Q: What does r2SCAN+rVV10 give for a parallel-plate capacitor of wurtzite-type Al0.86B0.14N(0001) with both Ir(111) plates grounded (monodomain layer 8 cation planes thick, lower-fraction cation ordered into zigzag chains, abrupt junctions, fcc Ir strained to be commensurate with the layer, plane index rising toward the interface P points to) (remark: not checked against measurements)?
A: The layer-averaged cation Bader charge (cation layer 1) is 2.36 e, the layer-averaged cation Bader charge (cation layer 2) is 2.36 e, the layer-averaged cation Bader charge (cation layer 3) is 2.36 e, the layer-averaged cation Bader charge (cation layer 4) is 2.36 e, the layer-averaged cation Bader charge (cation layer 5) is 2.36 e and the layer-averaged cation Bader charge (cation layer 6) is 2.36 e.

Task: estimate the r2SCAN+rVV10 result for the reaction AlI* + F* + HI(g) → AlI2* + HF(g) at a top Al atom (originally bonded to 3 F and 3 O) on fluorinated α-Al2O3 (0001) surface with an F coverage of 10.2 nm⁻² (1.37 nm² cell of a rebuilt version of the surface) (remark: not checked against measurements; a state may be metastable; the surface has many rebuilt forms, and lower ones may exist).
Answer: ΔE of ligand uptake 0.70 eV

Q: What does PBEsol on r2SCAN+rVV10 geometries give for anatase TiO2 with 2 Zn for Ti and 4 Sb for Ti in 12 formula units (lowest arrangement found, stress-free, space group Cc, the ideal anatase cell's axes a ≤ b) (remark: this method missed its lab check)?
A: The high-frequency dielectric constant along a is 5.18, the optical dielectric constant along the b axis is 5.21 and the high-frequency relative permittivity parallel to the c axis is 5.07.

Task: estimate the HSE06 result for Sn on Hf's site next to W on Hf's site in monoclinic HfO2 (P21/c) (in its lowest form at each charge) (remark: the supercell may bias an open shell's anisotropy; not checked against measurements).
Answer: minimum principal component of the elastic dipole tensor for q = 0 (positive = expansive) -6.8 eV, second-largest principal component of the elastic dipole tensor for charge state 0 (positive if the defect expands the lattice) -3.4 eV and elastic dipole tensor, max. principal value (q = 0, > 0 for expansion) -2.6 eV

Task: estimate the r2SCAN on HSE06 geometries result for Cr at the B position (Cr_B) in c-boron nitride (charge -1, spin 2, about Cs symmetry, nucleus: B with 4 N at 1.51 to 1.59 Å, 2.58 Å from the atom with the most spin, mean of 4 alike).
Answer: nuclear quadrupole coupling constant of ¹¹B -0.54 MHz and atomic spin population (Voronoi partitioning) 0.021 electrons

Q: What does r2SCAN+rVV10 on r2SCAN geometries give for (111) cleavage through a layer of substitutional Zn on Rh sites in Rh (metallic rhodium) (#225) (4.0 Zn atoms/nm² (1 per 4 primitive surface cells), charge-neutral supercell, cleaved between atomic layers 2.19 Å apart) (remark: not checked against measurements; r2SCAN probably overstates the clean faces' magnetism)?
A: The change in rigid work of separation per Zn atom relative to the pure crystal is -0.39 eV, the critical stress σc for rigid cleavage, estimated at the r²SCAN peak-stress opening is 35.1 GPa and the peak traction change Δσ_max/σ_max,0 relative to the pure crystal (estimated at the r²SCAN peak opening) is -5.4 %.

Q: What does LAK ΔSCF on r2SCAN geometries give for a Zn atom (with a share of the trapped electrons; neighbours O at 1.99, 2.02 and 2.13 Å; nearest metal Zn at 2.50 Å; 1.62 Å from the defect) at an O vacancy (charge 0; the missing O was bonded to 1 In and 2 Zn; nearest metals Zn at 1.6 Å, Zn at 1.6 Å, In at 2.1 Å, Zn at 2.8 Å and In at 3.0 Å) in amorphous indium gallium zinc oxide with an atomic ratio of In:Ga:Zn = 1:1:2 (remark: not checked against measurements; a learned potential made the glass)?
A: The Zn 2p BE shift vs. mean Zn BE of the defect-free film is -0.20 eV.

Task: estimate the r2SCAN result for the (10-16)[1-210] symmetric tilt grain boundary in hcp Zr (remark: not checked against measurements).
Answer: work of separation of the perfect crystal along the grain boundary planes 3.68 J m⁻²

Task: estimate the HSE06 (relaxed in HSE06) result for F on O's site in amorphous In-Ga-Zn oxide (In:Ga:Zn = 1:3:6) (at an O site originally bonded to Ga at 1.85 Å, Zn at 1.96 Å, Zn at 2.05 Å, In at 2.63 Å) (remark: a learned potential made the glass; not checked against measurements; one site in one model).
Answer: Fermi level, counted upwards from the conduction band minimum, at which the ion takes two electrons and parts into a neutral O vacancy and a distant ion (charge +1) 0.34 eV

Task: estimate the harmonic transition-state theory on optB88-vdW//rev-vdW-DF2 result for the CHCC* fragmentation step giving CH* + C2* on a Ti5Si3(0001) slab with an Si/Ti mixed termination (remark: the same calculation in rev-vdW-DF2 missed its lab check on barriers; the program warned about an electronic state; an adsorbed atom has sunk below the surface).
Answer: log10 of the reverse rate coefficient in s⁻¹ per surface site at 300 °C, for unit coverages of the reacting species -13.6

Q: What does PBEsol ΔSCF on r2SCAN geometries give for a Ti atom (bonded to 1 O at 1.96 Å, 5 N at 2.02 to 2.35 Å and 1 F at 2.08 Å; bonded to the added F; in the electrode's outer plane) at F on O's site (2.0 Å into the monoclinic ZrO2(010) from the electrode's outer plane) in a stack of monoclinic ZrO2(010) between TiN(001) electrodes with 5.5 more O per nm² (remark: atoms' shifts narrowly missed their lab check; one small model of the interface)?
A: The defect-induced shift in the Ti 2p binding energy of the same atom is -0.17 eV, the Ti 2p chemical shift due to initial-state effects, relative to the same atom in the defect-free system is 0.02 eV and the Ti 2p chemical shift due to final-state effects, relative to the same atom in the defect-free system is -0.19 eV.

Task: estimate the PBEsol at r2SCAN's lattice result for a Zr–H defect pair (Zr_Y–H_i) in bixbyite yttrium(III) oxide (charge -1, C1 symmetry, local vibrational mode: the 2nd highest of 3).
Answer: harmonic frequency ω 1062 cm-1